{"formula": "single interstitial Al atom in a-MgAl₂O₄", "case": "defect charge +3, ensemble average over cells", "xc": "r2SCAN+rVV10 on r2SCAN geometries", "remark": "not checked against measurements; a learned potential made the glass; a lower path may be missing", "barrier to migrate 10 Å from its lowest site [eV]": 3.23}
{"formula": "single interstitial Ir atom in a-Na₂Si₂O₅", "case": "defect charge 0, ensemble average over cells", "xc": "PBEsol on r2SCAN geometries", "remark": "not checked against measurements; a learned potential made the glass", "barrier to migrate 10 Å from its lowest site [eV]": 2.61}
{"formula": "single interstitial Co atom in a-Si₄O₅N₂", "case": "defect charge +1, ensemble average over cells", "xc": "PBEsol on r2SCAN geometries", "remark": "not checked against measurements; a learned potential made the glass", "barrier to migrate 10 Å from its lowest site [eV]": 1.81}
{"formula": "interstitial Bi in porous organosilicate glass (SiCOH) (methyl:Si ratio 2:3)", "case": "defect charge 0, ensemble average over cells", "xc": "PBEsol on r2SCAN geometries", "remark": "not checked against measurements; the glass is a bond-switching model", "barrier to migrate 10 Å from its lowest site [eV]": 0.11}
{"formula": "single interstitial Ni atom in a-Al₃O₃N", "case": "defect charge +1, ensemble average over cells", "xc": "HSE06 on r2SCAN geometries", "remark": "not checked against measurements; a learned potential made the glass; a lower path may be missing; the glass settles at the lowest site, which raises the barrier", "barrier to migrate 10 Å from its lowest site [eV]": 2.05}
{"formula": "interstitial Rh atom in amorphous SiOC with 9% C and no H", "case": "defect charge +1, ensemble average over cells", "xc": "DD-PBE0 on r2SCAN geometries", "remark": "not checked against measurements; the glass is a bond-switching model; an electronic state is unsure", "barrier to migrate 10 Å from its lowest site [eV]": 1.81}
{"formula": "an extra K atom in amorphous HfAl2O5", "case": "charge +1, mean over cells", "xc": "DFT (r2SCAN)", "remark": "not checked against measurements; a learned potential made the glass; the glass settles at the lowest site, which raises the barrier; a lower path may be missing", "barrier to migrate 10 Å from its lowest site [eV]": 3.57}
{"formula": "extra rhodium atom in a bond-switched, ordinary-density glassy SiO₂ model", "case": "defect charge +1, ensemble average over cells", "xc": "DFT (r2SCAN)", "remark": "not checked against measurements; the glass is a bond-switching model", "barrier to migrate 10 Å from its lowest site [eV]": 0.70}
{"formula": "an extra Co atom in amorphous GeS2", "case": "charge 0, mean over cells", "xc": "PBEsol on r2SCAN geometries", "remark": "not checked against measurements; a learned potential made the glass; charge or spin leaves the guest in some cells; an electronic state is unsure; the guest binds to a flaw of the glass in some cells", "barrier to migrate 10 Å from its lowest site [eV]": 1.90}
{"formula": "an extra Ru atom in porous organosilicate glass (SiCOH) with two methyl groups to three Si", "case": "charge +1, mean over cells", "xc": "r2SCAN+rVV10 on r2SCAN geometries", "remark": "not checked against measurements; the glass is a bond-switching model", "barrier to migrate 10 Å from its lowest site [eV]": 0.83}
{"formula": "extra W atom in FSG dielectric (SiOF) (7% F)", "case": "defect charge 0, ensemble average over cells", "xc": "PBEsol on r2SCAN geometries", "remark": "not checked against measurements; the glass is a bond-switching model; a lower path may be missing; an electronic state is unsure", "barrier to migrate 10 Å from its lowest site [eV]": 2.84}
{"formula": "single interstitial Mo atom in a-ZrSiO₄", "case": "defect charge +2, ensemble average over cells", "xc": "PBEsol on r2SCAN geometries", "remark": "not checked against measurements; a learned potential made the glass", "barrier to migrate 10 Å from its lowest site [eV]": 2.14}